Calculated properties

At the vdW-DF level, Co_Pt (next to 4 Al, 4 Ni and 4 Pt) in monoclinic Pt4Ni3Al2 in C2/m (1/16 substitution) (remark: doubtful: it includes the strain energy of another functional's geometry) shows a substitution energy E_sub of 0.49 eV.
According to DFT (r2SCAN), a neutral O vacancy (site 3 of 4) in ScAgP2O7 in C2 (33-atom cell) has a computed largest Eg near the Fermi energy of 3.425 eV and a computed energy separation between the highest filled and lowest empty states of 3.425 eV.
According to hybrid DFT (HSE06), the tetragonal Cs2GeF2Cl4(100) surface in I4/mmm (slab thickness = 3.5 Å) has an electron affinity of 2.33 eV.
According to PET-MAD-S 1.6 (machine-learned potential), orthorhombic GaAl2B2P4N in Imm2 has a compression modulus of 114 GPa.
According to DFT (r2SCAN), the monoclinic Ba2SiO4(010) surface in P21/m (slab thickness = 8.5 Å) has an electron affinity of 1.44 eV.
At the PBEsol+D3(BJ) level, the tetragonal NaBeP(101) surface in P4/nmm (slab thickness = 13.0 Å) shows an ionization potential of 4.46 eV.
According to DFT (PBEsol), Fe4Co3 in I4/mmm has an electronic DOS in a window of about ±0.2 eV centered on the Fermi energy of 0.744 states/eV per atom, a spin polarization near the Fermi level of -61.34 %, a Hill shear modulus of 100.2 GPa, an E_VRH of 260.6 GPa, a C11 of 297.9 GPa and a C12 of 182.5 GPa.
At the hybrid DFT (HSE06) level, Vac_Ba^{×} in tetragonal BaCaMg in I4mm (periodic cell with 27 atoms) shows an electronic DOS in a window of about ±0.4 eV centered on the Fermi energy of 0.902 states/eV per atom.
At the HSEsol level, a (110) film of SrTcO3 (about 10 Å thick (on the ordered crystal's own axes)) shows an electron affinity of 2.85 eV.
At the hybrid DFT (HSE06) level, Al substituting for B (4-fold site) in VB3 in C2/m (1 in 18) shows an electronic DOS in a window of about ±0.4 eV centered on the Fermi energy of 0.152 states/eV per atom.
At the DFT (LDA) level, the tetragonal InGa2As2Sb(100) surface in I-4m2 (slab thickness = 6.3 Å) (remark: doubtful: the gap is so narrow that the bands may be crossed or inverted) shows a computed energy gap of 0.08 eV.
According to r²SCAN+SOC, a neutral Sb-on-Ga antisite (next to 1 P and 3 Sb) in Ga3Al2P2Sb3 in R3m (30-atom cell) (remark: doubtful: the average over energy may be far from the value at the Fermi level itself, and can even change the other way) has an electronic DOS in a window of about ±0.4 eV centered on the Fermi energy of 0.091 states/eV per atom.
At the MACE-MPA-0 (machine-learned potential) level, Ba2InO3F in P4/nmm shows a V/N of 18.2 Å³/atom.
At the DFT (r2SCAN) level, the orthorhombic Cd2HgS2Te(100) surface in Imm2 (slab thickness = 12.9 Å) shows an ionization potential of 5.71 eV.
At the MS-PBEl level, the (110) surface of ScV2 in I4/mmm (11.2 Å film) shows an electronic DOS in a window of about ±0.2 eV centered on the Fermi energy of 1.132 states/eV per atom.
At the DFT (PBEsol) level, Ag_Mg in tetragonal MgPt5As in P4/mmm (1/4 substitution) shows an electronic DOS in a window of about ±0.4 eV centered on the Fermi energy of 0.534 states/eV per atom.
According to PET-OMAD-S (machine-learned potential), the (010) surface of Ta2Nb7 in C2/m (9.3 Å film) has a specific surface energy of 2.21 J/m^2.
According to r²SCAN-L, O_i^{×} in cubic Ti3Si in Pm-3n (periodic cell with 32 atoms) has an electronic DOS in a window of about ±0.4 eV centered on the Fermi energy of 1.277 states/eV per atom.
At the PET-OMat-S (machine-learned potential) level, Mn_Co (site 2 of 2) in tetragonal Co3NiAl4 in P4/mmm (1/12 substitution) shows a substitution energy E_sub of 0.78 eV.
According to BEEF-vdW, the orthorhombic Fe3PtPd2(110) surface in Pmmm (slab thickness = 4.3 Å) has a computed energy gap of 0.00 eV.
At the DFT (r2SCAN) level, orthorhombic Sc2PtNiZn4 in Amm2 shows an E_f of -0.56 eV per atom.
At the DFT (r2SCAN) level, the orthorhombic MnNi5Zn6(001) surface in Immm (slab thickness = 16.9 Å) shows an electron work function of 4.47 eV.
At the rVV10 level, Sb substituting for W (site 3 of 3) in TaW3S4Se4 in Pm (1 in 6) shows an electronic DOS in a window of about ±0.4 eV centered on the Fermi energy of 0.417 states/eV per atom.
At the hybrid DFT (HSE06) level, the (100) surface of La2SnSe5 in Pbam (8.1 Å film) shows an electron affinity of 5.25 eV.
According to DFT (PBEsol), the rhombohedral Co2Pd2Ni3(11-20) surface in R3m (slab thickness = 6.4 Å) has a total magnetic moment per atom of 0.93 μ_B/atom.
At the hybrid DFT (HSE06) level, the monoclinic Ba2RuO2Se2(010) surface in C2/m (slab thickness = 8.0 Å) shows a total magnetic moment per atom of 0.29 μ_B/atom.
According to DFT (LDA), the orthorhombic MnSbSe2Br(010) surface in Pnma (slab thickness = 7.9 Å) (remark: not the ground state) has an ionization potential of 5.34 eV.
At the DFT (r2SCAN) level, Na4MgZnCl4Br4 in Immm shows a V/N of 25.1 Å³/atom.
According to DFT (LDA), orthorhombic V3AsN in Cmcm has an electronic DOS in a window of about ±0.4 eV centered on the Fermi energy of 0.940 states/eV per atom.
At the hybrid DFT (HSE06) level, the tetragonal VCo3Ga2(110) surface in P4/mmm (slab thickness = 7.6 Å) shows an electronic DOS in a window of about ±0.2 eV centered on the Fermi energy of 0.407 states/eV per atom.
At the SCAN level, monoclinic Zr2Nb2C3 in C2/m shows an electronic DOS in a window of about ±0.4 eV centered on the Fermi energy of 0.301 states/eV per atom.
At the hybrid DFT (HSE06) level, the tetragonal CaScTiPt2(100) surface in I-4m2 (slab thickness = 8.7 Å) (remark: doubtful: it includes the strain energy of another functional's geometry) shows a specific surface energy of 1.35 J/m^2.